HSE06 gives the carbon–zirconium complex (C_N–Zr_Al) in wurtzite aluminium nitride (charge -1, spin 1/2, about Cs symmetry, nucleus: Al with 4 N at 1.84 to 1.90 Å, 3.22 Å from the atom with the most spin, mean of 2 alike) a ²⁷Al quadrupolar coupling constant of -2.84 MHz, an EFG asymmetry parameter η of 0.71, a N↑ − N↓ in the atom's Voronoi cell of 0.011 electrons, a s-orbital spin population in the atom's PAW sphere of 0.005 electrons, an atomic p spin population ρp (PAW sphere) of 0.005 electrons and an atomic d spin population ρd (PAW sphere) of 0.001 electrons.

HSE06 predicts that Y on Zr's site next to a vacancy of O in ZrSiO4 (I41/amd) (charge 0, spin 1/2, about Cs symmetry, nucleus: O with 1 Si at 1.61 Å and 2 Zr at 2.23 to 2.25 Å, 1.61 Å from the atom with the most spin) (remark: this charge is never the stable one) has an isotropic ¹⁷O hyperfine constant A_iso of -54.3 MHz, a ¹⁷O anisotropic HFCC A_aniso (A∥ = A_iso + 2A_aniso) of -14.1 MHz, a ¹⁷O quadrupole coupling constant of 3.50 MHz, an EFG asymmetry parameter η of 0.88, a N↑ − N↓ in the atom's Voronoi cell of 0.088 electrons and a s-orbital spin population in the atom's PAW sphere of 0.006 electrons.

RPBE//rev-vdW-DF2 predicts that dissociation of adsorbed Ru(acac)2(CO)2 into Ru(CH3C(O)CHC(CH2)O)(acac)(CO)2* and H* over Ru(0001) at a precoverage of 5.7 CO per nm² (1.59 nm² cell, acac: acetylacetonate) (remark: any barrier to entering the layer is left out) has an Ea,app (from the gas-phase reactant) of 2.07 eV.

ωB97M-V/C-PCM//B3LYP-D4 predicts that the aqueous cleavage of the Si-O bond of SiH(SiH3)2-OH (a cluster model of silicon) by acid hydrolysis with H3O⁺ (3 further explicit waters, etchant at 1 mol/L, associative path) (remark: this method missed its lab check; probably too high, as the hydronium must stay beside the bond) has a G(reactant complex) − G(separated reactants) at 25 °C of 34.3 kJ/mol, a Gibbs free energy of the first transition state (Si-O bond formation and H transfer) relative to the separated reactants at 25 °C of 50.1 kJ/mol, a G(adduct intermediate) − G(separated reactants) at 25 °C of 42.7 kJ/mol, a ΔG_TS2 (Si-O breaking + H transfer, T = 25 °C, relative to the free reactants) of 49.8 kJ/mol and a G_rel of the product complex (25 °C, reference: infinitely separated reactants) of 35.5 kJ/mol.